| compound | space group | system | theory | remark | ΔE_sub [eV] |
|---|---|---|---|---|---|
| RhNi2Zn3 | P4/mmm | Au substituting for Ni, 1 in 8 | DFT-HSE06 | - | 0.14 |
| Pd6SnBi2 | Cm | As substituting for Sn, 1 in 4 | BEEF-vdW | doubtful: it includes the strain energy of another functional's geometry | 1.13 |
| L10 TiAl | - | Y atom occupying a Ti lattice site (Y(Ti)), substitution level 1/16 | r2SCAN+SOC | - | 1.09 |
| L12 Ni3Sn | Pm-3m | Pb substituting for Sn, 1 in 8 | DFT-PBEsol | - | 1.37 |
| Cu2HgI4 | P-42m | Ga atom occupying a Hg lattice site (Ga(Hg)), substitution level 1/4 | DFT (LDA) | doubtful: it includes the strain energy of another functional's geometry | 0.14 |
| 2H-WTe2 | - | As atom occupying a Te lattice site (As(Te)), substitution level 1/16 | rev-vdW-DF2 | - | 0.59 |
| MoP2 | Cmc2_1 | Cd atom occupying a Mo lattice site (Cd(Mo)), substitution level 1/12 | DFT-PBEsol | - | 4.41 |
| hcp Co | P6_3/mmc | Ca at a substitutional site (Ca(Co)), substitution level 1/36 | SevenNet-l3i5 (machine-learned potential) | - | 1.55 |
| HfZr2S4Se2 | P3m1 | La substituting for Hf, 1 in 4 | MS0 | doubtful: it includes the strain energy of another functional's geometry | 0.83 |
| Chevrel-phase Mo3Te4 | - | S atom occupying a Te lattice site (S(Te)) (3-fold site), substitution level 1/16 | DFT (LDA) | doubtful: it includes the strain energy of another functional's geometry | -1.03 |
| Sn7Ge4Si3 | Cm | Al atom occupying a Ge lattice site (Al(Ge)) (next to 3 Ge and 1 Sn), substitution level 1/12 | DFT-PBEsol | - | 0.00 |
| NpCo2 | Fd-3m | Ni atom occupying a Co lattice site (Ni(Co)), substitution level 1/16 | DFT (LDA) | doubtful: it includes the strain energy of another functional's geometry | 0.11 |
| ZrTi2NbN4 | P4mm | Hf atom occupying a Ti lattice site (Hf(Ti)) (site 1 of 2), substitution level 1/8 | DFT-r2SCAN | doubtful | 0.08 |
| GeSb2Te4 | R3m | In atom occupying a Sb lattice site (In(Sb)) (site 2 of 2), substitution level 1/8 | optB88-vdW | doubtful: it includes the strain energy of another functional's geometry | -0.37 |
| LaBiO2Te | I4mm | Ge atom occupying a Bi lattice site (Ge(Bi)), substitution level 1/5 | MACE-MPA-0 (machine-learned potential) | - | 0.41 |
| LaY3O6 | R3 | Lu atom occupying a La lattice site (Lu(La)), substitution level 1/4 | DFT-PBEsol | - | -0.17 |
| wurtzite MgTe | P63mc | Re substituting for Mg, 1 in 24 | MACE-MPA-0+D3(BJ) (machine-learned potential) | - | 5.30 |
| NbO | Pm-3m | Gd atom occupying a Nb lattice site (Gd(Nb)), substitution level 1/12 | DFT-HSE06 | doubtful | 0.05 |
| In3Ga4P3As4 | R3m | Cd atom occupying an In lattice site (Cd(In)) (next to 4 As), substitution level 1/9 | BLYP | doubtful: it includes the strain energy of another functional's geometry | 0.55 |
| GaAl7Sb8 | P3m1 | Sn substituting for Al (site 3 of 7), 1 in 21 | PET-OMat-S (machine-learned potential) | - | 0.71 |
| IrSn | P-3m1 | Sb substituting for Sn, 1 in 18 | DFT-r2SCAN | - | -0.18 |
| Ag3Cu3Al | R3m | Pd atom occupying an Ag lattice site (Pd(Ag)) (site 3 of 3), substitution level 1/12 | r2SCAN+SOC | doubtful: it includes the strain energy of another functional's geometry | -0.53 |
| CoAu2In2 | P3m1 | Cu atom occupying an Au lattice site (Cu(Au)) (11-fold site), substitution level 1/12 | DFT-r2SCAN | - | 0.36 |
| chalcopyrite CdGeP2 | I-42d | F atom occupying a P lattice site (F(P)), substitution level 1/16 | DFT-PBEsol | - | -1.33 |